First-principles data

[PBEsol ΔSCF on r2SCAN geometries] monoclinic hafnium(IV) oxide, Nb_Hf-F_i associate, charge 0, atom: F with 3 Hf at 2.14 to 2.46 Å and 6 O at 2.26 to 2.57 Å, part of the defect (remark: such values missed their lab check, which had only other elements): F 1s binding energy minus that of fluorine substituting for oxygen in charge state +1 = -1.90 eV
[PBEsol ΔSCF on r2SCAN+rVV10 geometries] hydroxylated hexagonal La2O3(0001), with 10.0 OH per nm², F atom (bonded to La of the surface; accepting 3 H bonds from O) of reacted F2 (split into 2 × F (on La)), coverage 0.83 per nm² (remark: not checked against measurements; one of several forms of this termination; the surface is metastable, as it has a lower form; other products may be lower; a little less sure, as it converged slowly): ΔBE(F 1s) vs. F bonded to F in F2(g) = -10.10 eV